compound	symmetry	method	shear modulus of elasticity [GPa]	Young's modulus [GPa]
Li2Pt6Ru3IrO12	P312	DFT (r2SCAN)	64	173
monoclinic TaAlO4	No. 13	DFT (r2SCAN)	112	289
trigonal Al2PbS3	No. 164	DFT (r2SCAN)	14	35
tetragonal Zn2SiSe4	No. 82	r2SCAN+rVV10	29	74